Computed values

When Pt_Ni[0] (site 1 of 4) in Fe6CoPtNi4 [Cm] (relative to the pure elements, supercell of 36 atoms) is calculated with r2SCAN meta-GGA, the defect formation enthalpy ΔHf is -0.46 eV.

We ran HSE06 hybrid DFT on Pt2NiCu2Al7 [Cm] and found that its enthalpy of formation is -0.50 eV per atom.

When Zr5NbB4C [C2/m] is calculated with MACE-MPA-0 (machine-learned potential), the B0 is 163 GPa.

When Ti2CrCN2 [Immm] is calculated with HSE06 hybrid DFT (remark: doubtful: it includes the strain energy of another functional's geometry), the enthalpy of formation is -1.22 eV per atom.

When Al_Si in Cs2SiH6 [Fm-3m] (substituted fraction x = 1/8) is calculated with DFT (PBEsol), the ΔE_sub is 1.97 eV.

When Mg_Au in Au2ZnAt4 [P-42m] (substituted fraction x = 1/8) is calculated with r2SCAN meta-GGA, the ΔE_sub is -1.42 eV.

When the (11-20) surface of CdZn3S2Te2 [P3m1] (10.3 Å film) is calculated with DFT-LDA, the ionization potential is 5.56 eV.

We ran HSE06 hybrid DFT on Sr_Ba in Ba2CaAl2P4 [C2/m] (Sr doping level: 25%) and found that its computed widest gap in the density of states around EF is 1.053 eV and its computed E_LUMO − E_HOMO is 1.053 eV.

When the (10-10) surface of LiYCu2P2 [P-3m1] (3.4 Å film) is calculated with PET-OMAD-S (machine-learned potential), the surface energy is 1.67 J m-2.

When InAu2Sb [P4/mmm] is calculated with HSE06 hybrid DFT (remark: doubtful: it includes the strain energy of another functional's geometry), the enthalpy of formation is -0.07 eV per atom.

When Nb5Cu(110) surface [P4/mmm] (7.0 Å thick film) is calculated with DFT (PBEsol), the workfunction is 4.64 eV.

When SrMgAgZn(11-20) surface [R3m] (7.0 Å thick film) is calculated with WC, the computed bandgap energy is 0.00 eV.